DFT results

Within DFT-PBE, Li$_2$SrGa$_2$ (I4/mmm) ((001)-plane biaxial strain: +3%, cell clamped out of plane) is found to have a lowest optical phonon at the zone centre (negative if imaginary) of 72.94 cm⁻¹.

SnZn$_4$SSe$_4$ (C2/m) was studied in PET-OMat-S (machine-learned potential), where its lowest optical phonon at the zone centre (negative if imaginary) equals -64.59 cm⁻¹.

Within DFT-r2SCAN, ThAu$_2$ (P6/mmm) is found to have a lowest optical phonon at the zone centre (negative if imaginary) of 63.21 cm⁻¹.

Co$_2$PtNiSi$_4$ (Pm) was studied in DFT-PBEsol, where its lowest optical phonon at the zone centre (negative if imaginary) equals 119.0 cm⁻¹.

YScAl$_2$O$_6$ (I-42m) was studied in DFT-r2SCAN, where its lowest optical phonon at the zone centre (negative if imaginary) equals -238.7 cm⁻¹.

rutile germania (P4$_2$/mnm) ([110]–[001] shear strain: +1.12%) was studied in DFT-PBEsol, where its lowest optical phonon at the zone centre (negative if imaginary) equals 149.0 cm⁻¹.

A sheet of antimony sulfide (Sb$_2$S$_3$) (strained -0.5% along both in-plane axes) was studied in PET-OMat-S (machine-learned potential), where its lowest optical phonon at the zone centre (negative if imaginary) equals 46.81 cm⁻¹.

Within SevenNet-0 (machine-learned potential), dinickel silicide (Ni$_2$Si) (I4/mmm) (remark: doubtful) is found to have a lowest optical phonon at the zone centre (negative if imaginary) of 210.7 cm⁻¹.

SnSSe (P-3m1) (+1.5% biaxial strain in the (0001) plane, other dimensions held) was studied in PET-MAD-S 1.6+D3(BJ) (machine-learned potential), where its lowest optical phonon at the zone centre (negative if imaginary) equals 25.59 cm⁻¹.

Within SevenNet-0 (machine-learned potential), Ga2AsBi (P-4m2) (-0.75% biaxial strain in the (110) plane) is found to have a lowest optical phonon at the zone centre (negative if imaginary) of 57.20 cm⁻¹.

anti-K2NiF4-type Sr$_4$Sb$_2$O ([100]–[001] shear strain: +6.75%) was studied in DFT-PBEsol, where its lowest optical phonon at the zone centre (negative if imaginary) equals -41.85 cm⁻¹.

Within PBE+D3(BJ), Mo2Se3Te (P3m1) (+1% biaxial strain in the (0001) plane) is found to have a lowest optical phonon at the zone centre (negative if imaginary) of 30.14 cm⁻¹.

GaAlP$_2$ (P3m1) was studied in DFT-PBE, where its lowest optical phonon at the zone centre (negative if imaginary) equals 90.08 cm⁻¹.

zinc silicon nitride (ZnSiN$_2$) (R3m) (-0.8% (0001) biaxial strain) was studied in DFT-PBEsol, where its lowest optical phonon at the zone centre (negative if imaginary) equals 162.6 cm⁻¹.

Sn3C2Ge (Imm2) was studied in MACE-MPA-0 (machine-learned potential), where its lowest optical phonon at the zone centre (negative if imaginary) equals 79.53 cm⁻¹.

Within DFT-PBE, In$_2$AlSbAs$_2$ (Imm2) is found to have a lowest optical phonon at the zone centre (negative if imaginary) of 45.29 cm⁻¹.